{"formula": "single gas-phase pair of neutral Ta and Pt atoms", "case": "lowest potential curve found, separated-atom asymptote set to zero", "xc": "scalar-relativistic Hartree-Fock", "remark": "not checked against measurements; lacks spin-orbit coupling, which matters here", "interaction energy at a separation of 1.8 Å [eV]": 4.447, "interaction energy at a separation of 2 Å [eV]": 0.499}
{"formula": "an isolated pair of neutral Ne and As atoms", "case": "lowest electronic state found, relative to the separate atoms", "xc": "scalar-relativistic CCSD(T)", "remark": "not checked against measurements", "interaction energy at a separation of 0.45 Å [eV]": 909.0, "interaction energy at a separation of 0.5 Å [eV]": 670.5, "interaction energy at a separation of 0.6 Å [eV]": 392.5, "interaction energy at a separation of 0.7 Å [eV]": 238.9, "interaction energy at a separation of 0.8 Å [eV]": 142.5, "interaction energy at a separation of 0.9 Å [eV]": 84.98}